interstitial O near the interface of amorphous HfO2 on monolayer MoS2, 0.1 Å into the monolayer MoS2 from interface 1, bonded to 1 S at charge 0, bonded to 1 H + 1 Hf at charge -2 by HSE06+D3(BJ) (remark: one site in one model) → integrated spin density in charge state 0 0.00 μ_B, shortest bond length of the O atom, to S, charge state 0 1.495 Å, net atomic charge on the O atom from IAO population analysis, charge state 0 -0.87 e
N vacancy with added H and F near the interface of Si3N4 on the polar faces of GaN, interface 1 between GaN (Ga face, (0001)) and amorphous Si3N4, 1.2 Å into the Si3N4 by hybrid DFT (HSE06) (remark: one site in one model) → integrated spin density in charge state 0 1 μ_B, max. Hirshfeld spin per atom (Ga, q = 0) 0.23 μ_B
1H-MoS2 monolayer (free-standing) with two nearest-possible S vacancies on opposite faces, plus one Si atom, TS geometry for crossing the membrane by HSE06-D3(BJ) on r²SCAN+rVV10 geometries (remark: bonds of the sheet break open) → magnetic moment from the integrated net spin density 4 μ_B, calculated Eg at Γ (79-atom periodic sheet) 0.98 eV
Ga vacancy near the interface of coherently strained Al0.5Ga0.5N on GaN(0001), 1.0 Å from interface 2 into the Al0.5Ga0.5N facing the N-polar (000-1) face of GaN, bonded to 4 N by hybrid DFT (HSE06) (remark: one site in one model; the defect moves or rebonds away from this site) → integrated spin density in charge state +2 1 μ_B, minimum N–N distance across the vacancy (q = +2) 1.42 Å, max. Hirshfeld spin per atom (N, q = +2) 0.59 μ_B
interstitial H near the interface of SiO2 with Al0.25Ga0.75N of either polarity, in Al0.25Ga0.75N, 4.8 Å from interface 2 on its N face (000-1) facing SiO2, relaxed with 1 N bond(s) at charge +1 and 3 Al bond(s) at charge -1 by hybrid DFT (HSE06) (remark: one site in one model) → integrated spin density in charge state -1 0.00 μ_B, shortest bond length of the H atom, to Al, charge state -1 1.755 Å, net atomic charge on the H atom from IAO population analysis, charge state -1 -0.30 e
oxygen vacancy (V_O) close to the interface between amorphous La2O3 and amorphous SiO2, site in the amorphous SiO2 film, 0.3 Å off interface 1, bonds to 2 lanthanum and 1 silicon by hybrid DFT (HSE06) (remark: one site in one model) → integrated spin density in charge state +1 1 μ_B, minimum cross-vacancy Si-La distance, q = +1 3.55 Å, max. Hirshfeld spin per atom (Si, q = +1) 0.50 μ_B
an O vacancy near the interface of amorphous Al2O3 on SnO(001), 0.8 Å into the amorphous Al2O3 from interface 2, at a site bonded to 2 Al by HSE06+D3(BJ) (remark: one site in one model) → integrated spin density in charge state +2 0.00 μ_B, minimum Al–Al distance across the vacancy (q = +2) 4.18 Å
near-interface V_O in an Al2O3/SiO2/Si(001) heterostructure, interface 4 (bottom Si(001) face against a-SiO2), d = 2.6 Å into the SiO2, site bonded to 2 Si atoms by hybrid DFT (HSE06) (remark: one site in one model; the defect moves or rebonds away from this site) → integrated spin density in charge state +1 1 μ_B, minimum Si–Si distance across the vacancy (q = +1) 3.89 Å, max. Hirshfeld spin per atom (Si, q = +1) 0.56 μ_B
an O vacancy with added F near the interface of GeO2 on Ge(001), 0.4 Å into the amorphous GeO2 from interface 1 by hybrid DFT (HSE06) (remark: one site in one model) → integrated spin density in charge state +1 0.00 μ_B, shortest bond length of the F atom, to Ge, charge state +1 1.770 Å, net atomic charge on the F atom from IAO population analysis, charge state +1 -0.54 e
an O vacancy with added H near the interface of amorphous Al2O3 on β-Ga2O3(-201), 3.3 Å into the β-Ga2O3 from interface 1 by hybrid DFT (HSE06) (remark: one site in one model) → integrated spin density in charge state +1 0.00 μ_B, shortest bond length of the H atom, to Ga, charge state +1 1.624 Å, net atomic charge on the H atom from IAO population analysis, charge state +1 -0.18 e
interstitial O near the interface of amorphous Al2O3 on amorphous InGaZn4O7, 5.1 Å into the amorphous Al2O3 from interface 1, bonded to 3 Al at charge 0, bonded to 3 Al at charge -2 by hybrid DFT (HSE06) (remark: one site in one model) → integrated spin density in charge state -2 0.00 μ_B, shortest bond length of the O atom, to Al, charge state -2 1.762 Å, net atomic charge on the O atom from IAO population analysis, charge state -2 -0.88 e
interstitial H near the interface of nitrided SiO2 on 4H-SiC(11-20), 2.3 Å into the amorphous SiO2 from interface 1, bonded to 1 N at charge +1, bonded to 1 Si at charge -1 by hybrid DFT (HSE06) (remark: one site in one model; its depth differs with its charge) → integrated spin density in charge state +1 0.00 μ_B, shortest bond length of the H atom, to N, charge state +1 1.024 Å, net atomic charge on the H atom from IAO population analysis, charge state +1 0.33 e